| Crystal | Space group | System | Theory | Remark | Result |
|---|---|---|---|---|---|
| gaseous CoCl(CO)3 | - | name: tricarbonylchlorocobalt | ωB97X-D3(BJ) | a ground state's spin is unsure | Co–Cl separation 2.157 angstrom; central atom–ligand distance d(Co–C) 1.920 angstrom; C–Co–C angle 100 degrees; angle subtended at Co by C and Cl 118 degrees |
| initially bare Ru(0001), after adsorbing 7.9 O per nm² | - | removal of one surface atom as RuO3(g), 0.76 nm² cell | RPBE//r²SCAN+rVV10 | not checked against measurements; an upper bound | ΔE_rem (minimum over sites found, any ligands supplied by the surface) 6.14 eV |
| gas-phase dipolar dissociation e⁻ + Nb(SH) → Nb⁺ + SH⁻ + e⁻ | - | - | r²SCAN-D4//ωB97X-D3(BJ) | not checked against measurements; an atom's spin-orbit lowering may be too small | thermochemical onset at 0 K 8.42 eV |
| Si | - | Tc_i defect, charge -1, spin 1, about Td symmetry, nucleus: Si with 4 Si at 2.31 to 2.36 Å, 4.77 Å from the atom with the most spin, mean of 4 alike | HSE06 | sensitive to the k-mesh; the isotropic part lacks core polarization | isotropic hyperfine constant a(²⁹Si) 6.77 MHz; ²⁹Si anisotropic hyperfine parameter b (with A∥ = a + 2b) 0.18 MHz |
| polar orthorhombic (Pca21) HfO2 with La on 6.25% of the cation sites and compensating vacancies on 1.56% of the O sites | - | cell and ions relaxed to zero stress, single Hf30La2O63 SQS cell, single-domain state, 1 along the long axis, 3 along P measured from the fluorite phase | LDA | not checked against measurements | piezoelectric stress constant e33 -1.54 C/m²; piezoelectric stress constant e31 -1.27 C/m²; piezoelectric stress constant e32 -1.41 C/m²; piezoelectric stress constant e15 -0.19 C/m²; piezoelectric stress constant e24 0.65 C/m² |
| methylated amorphous SiO2 (a model of SiOCH), with 2.8 Si-CH3 and 1.4 OH per nm² | - | reaction O-H* + MoOCl4 → O-MoCl4(OH)*, 1.45 nm² cell | HSE06-D3(BJ)//r²SCAN+rVV10 | not checked against measurements; one patch of a glass that a learned potential made; the slab may have a lower form | reaction energy to the adsorbed products, relative to the separated reactants 0.05 eV |
| otherwise clean 2×1-reconstructed Ge(001) under an in-plane strain of −1.5% | - | reaction BH2* → BH* + H* (decomposition of an adsorbed fragment; the group's H moves to a surface Ge atom that is three or more bonds from its site, and its B atom bonds to a surface Ge atom that is two bonds from its site) at the two atoms of one dimer (Ge-BH2 and Ge-H), periodic surface cell, 2.48 nm² | transition-state theory on HSE06-D3(BJ)//r²SCAN+rVV10 | r2SCAN+rVV10 missed its lab check on barriers; a state with two lone dangling bonds may have a lower, spin-polarized form; the surface rearranged as it relaxed | log₁₀ of the first-order rate constant for barrier crossing at 300 °C, in s⁻¹ -4.2; log₁₀ of the first-order rate constant for barrier crossing at 400 °C, in s⁻¹ -1.6; log₁₀ of the first-order rate constant for barrier crossing at 500 °C, in s⁻¹ 0.4 |
| non-polar orthorhombic (Pbcn) HfO2 with Sc on 6.25% of the cation sites and compensating vacancies on 1.56% of the O sites | - | clamped to the polar phase's (001) plane at -3% biaxial strain, in its own lowest orientation, one quasi-random Hf30Sc2O63 cell | HSE06 on r²SCAN+rVV10 geometries | not checked against measurements | calculated band gap Eg (counting any defect levels) 5.27 eV |
| amorphous Si3N4 with surface densities of 4.3 NH2 and 4.3 NH per nm² | - | bis(cyclopentadienyl)dihydridomolybdenum adsorbed, simulation cell cross-section 1.16 nm² | transition-state theory on optB88-vdW//r²SCAN+rVV10 | not checked against measurements; one patch of a glass that a learned potential made; the slab has a lower form | Ea(molecular desorption, 250 °C) in the Arrhenius rate law 0.84 eV; log10 of the molecular desorption rate constant in s⁻¹ at 150 °C 7.1; log10 of the molecular desorption rate constant in s⁻¹ at 250 °C 9.1; log10 of the molecular desorption rate constant in s⁻¹ at 350 °C 10.4; log10 of the molecular desorption rate constant in s⁻¹ at 450 °C 11.3 |
| Si at the Σ7 (321)[-111] symmetric tilt grain boundary in bcc Mo | - | one solute atom per 0.93 nm² | RPBE | only its sign in r2SCAN was checked against measurements | Rice-Wang change in work of separation per solute atom, solute at its most stable site on either fracture surface (negative if embrittling) -0.49 eV |
| the gas-phase reaction In(SH)3 → In(SH)2 + SH | - | - | a collision-limit estimate on CCSD(T)//PBE0-D3(BJ) | not checked against measurements | upper bound on log10(k∞/s⁻¹) at 200 °C -14.7; upper bound on log10(k∞/s⁻¹) at 300 °C -9.0; upper bound on log10(k∞/s⁻¹) at 400 °C -5.0 |
| InGaZnO4 | P2/m | (Sn_Ga + F_i) complex, Ga and Zn ordered in rows, charge +1, spin 1/2, about Cs symmetry, nucleus: O with 1 Ga at 1.90 Å and 2 Zn at 1.99 Å, 2.22 Å from the atom with the most spin | HSE06 | - | ¹⁷O HFC principal value Aii (lowest in magnitude) 5.85 MHz; ¹⁷O HFC principal value Aii (second largest in magnitude) 6.04 MHz; largest-magnitude principal value of the ¹⁷O hyperfine tensor -210 MHz; core contribution to the ¹⁷O Fermi contact term 62.1 MHz |
| gas-phase reaction Hf(MeCp)2(CH3)2 + cyclo[NHSiH2NHSiH2] → Hf(cyclo[NSiH2NHSiH2])(MeCp)2(CH3) + CH4 | - | second reactant: a molecular model of a silazane ring of two Si; surface modeled: silicon nitride | ωB97M-V//ωB97X-D3(BJ) | - | ratio of the Eckart tunneling-corrected to the uncorrected rate constant for the highest TS at 100 °C 2.5; ratio of the Eckart tunneling-corrected to the uncorrected rate constant for the highest TS at 200 °C 1.7; ratio of the Eckart tunneling-corrected to the uncorrected rate constant for the highest TS at 300 °C 1.4; ratio of the Eckart tunneling-corrected to the uncorrected rate constant for the highest TS at 400 °C 1.3 |
| substrate-free HfO2 film 6 cation layers thick, cut parallel to the (-111) plane of the monoclinic P21/c crystal | - | bare, doped with 2 N for O and 1 O vacancy per 44 Å² cell, dopants in the second cation layer | r²SCAN+rVV10 | not checked against measurements; the k-mesh can miss a band edge | ionization energy of the surface near the dopants 6.95 eV; ionization energy at the surface far from the dopants 6.62 eV; electron affinity of the surface near the dopants 3.64 eV; electron affinity (EA) at the face farther from the dopants 3.31 eV; calculated band gap Eg (counting any surface states) 3.31 eV |
| gas-phase dissociative ionization e⁻ + RuCpMe → RuMe⁺ + Cp + 2 e⁻ | - | - | B2GP-PLYP-D3(BJ)//ωB97X-D3(BJ) | not checked against measurements; a ground state's spin is unsure | thermochemical onset at 0 K 11.62 eV |
| gaseous BMe(NEtMe) | - | name: (ethylmethylamido)(methyl)boron | binary-encounter-Bethe (BEB) theory on Hartree-Fock orbitals with an ωB97M-V threshold | not checked against measurements | rate coefficient for ionization by electron impact (Maxwell–Boltzmann distribution, k_BT_e = 2 eV) 7.5e-16 m³/s; rate coefficient for ionization by electron impact (Maxwell–Boltzmann distribution, k_BT_e = 3 eV) 4e-15 m³/s; rate coefficient for ionization by electron impact (Maxwell–Boltzmann distribution, k_BT_e = 5 eV) 2.1e-14 m³/s; rate coefficient for ionization by electron impact (Maxwell–Boltzmann distribution, k_BT_e = 10 eV) 1e-13 m³/s |
| wurtzite AlN doped with 16.7% Lu on the cation sites | - | (0001) monodomain film, in-plane biaxial strain -3%, a single quasi-random Al40Lu8N48 configuration | r²SCAN+rVV10 | - | clamped-ion term e33^(0) -0.64 C/m²; piezoelectric tensor component e33, internal-displacement contribution 1.77 C/m²; clamped-ion elastic modulus C33 466 GPa |
| WC | P-6m2 | Mg on W's site | r2SCAN | not checked against measurements; may not be converged with the cell's size | Mg impurity formation energy, referenced to bulk Mg and bulk W 4.07 eV |
| (CH3)2NNH2/Rh(111) | - | - | r²SCAN+rVV10//rev-vdW-DF2 | the same calculation in rev-vdW-DF2 missed its lab check on binding energies; the slab's lower magnetic state isn't used | Gibbs free energy change on adsorption (harmonic) at 200 °C and 10 Pa -0.60 eV; Gibbs free energy change on adsorption (harmonic) at 300 °C and 10 Pa -0.33 eV; Gibbs free energy change on adsorption (harmonic) at 400 °C and 10 Pa -0.06 eV |
| isolated neutral Mo–Sb atom pair | - | lowest state found, referenced to the free atoms | scalar-relativistic MP2 | not checked against measurements | interaction potential at an internuclear distance of 0.8 Å 608.1 eV; interaction potential at an internuclear distance of 0.9 Å 379.0 eV; interaction potential at an internuclear distance of 1 Å 246.3 eV; interaction potential at an internuclear distance of 1.1 Å 163.5 eV; interaction potential at an internuclear distance of 1.2 Å 109.2 eV; interaction potential at an internuclear distance of 1.3 Å 73.00 eV |
| amorphous multicomponent oxide with In, Ga and Zn cations in a mole ratio of 1:1:2 | - | In atom (with a share of the trapped electrons; neighbours O at 2.14, 2.17, 2.34 and 2.45 Å; nearest metal Zn at 2.62 Å; 1.8 Å from the defect) at an O vacancy (charge 0; the missing O was bonded to 2 In and 2 Zn; nearest metals Zn at 1.7 Å, In at 1.8 Å, In at 2.5 Å, Zn at 2.6 Å and Zn at 3.5 Å) | HSE06 ΔSCF on r²SCAN geometries | not checked against measurements; a learned potential made the glass | EB(In 3d) − ⟨EB(In 3d, defect-free film)⟩ -0.38 eV |
| Os | P6_3/mmc | free-standing (10-10) nanofilm (thickness 3.09 nm), film of 26 atomic layers, two Os-terminated surfaces cut 0.79 Å above the underlying layer, conduction along [1-210] at 300 K, site-projected using atomic spheres | r2SCAN | magnetic here, unlike the bulk, perhaps spuriously; functionals differ widely on its moments | ballistic conductance projected onto layer 1 from the top, normalized to the total 6.1 %; ballistic conductance projected onto layer 2 from the top, normalized to the total 4.8 %; ballistic conductance projected onto layer 3 from the top, normalized to the total 4.5 %; ballistic conductance projected onto layer 4 from the top, normalized to the total 3.7 %; ballistic conductance projected onto layer 5 from the top, normalized to the total 3.4 %; ballistic conductance projected onto layer 6 from the top, normalized to the total 4.0 % |
| one Re atom on freestanding graphene with a single C vacancy surrounded by 3 substitutional N atoms in place of its rim atoms | - | - | r²SCAN+rVV10 | this method missed its lab check; a lower state that displaces an atom of the sheet isn't counted | energy of the Re atom at its global minimum site, bulk Re as reference 3.54 eV; energy at the most stable site relative to an adatom on the pristine sheet -4.26 eV |
| fluorinated w-ZnO(10-10) (11.9 F/nm²) | - | reaction Zn* + 2 F* + 2 pyridine(g) → Zn vacancy + ZnF2(py)2(g) (py = pyridine) at a top Zn atom (originally bonded to 4 F and 1 O), 1.34 nm^2 surface supercell | rev-vdW-DF2//r²SCAN+rVV10 | not checked against measurements; the surface is metastable, as it has a lower form | overall reaction energy per atom removed 0.34 eV |